Calculated properties

[PET-MAD-S 1.6 (machine-learned potential)] ZnWO4 (P2/c), (001) surface plane, film 4.9 angstroms in thickness: specific surface energy = 0.71 J m-2
[PBEsol] CaNi2O4 (C2/c), neutral Ca vacancy, 28-atom cell: total spin moment per cell = 5.957 Bohr magnetons, maximum spin magnetic moment on a single atom = 0.732 Bohr magnetons
[PBEsol] MnS (R-3m), neutral S monovacancy, Mn-rich case, periodic cell with 28 atoms: defect formation energy = 1.99 eV
[PBE] SrHBr (P4/nmm), neutral H monovacancy, supercell size: 24 atoms, reference: pure elements (remark: doubtful: it includes the strain energy of another functional's geometry): defect formation energy = 1.31 eV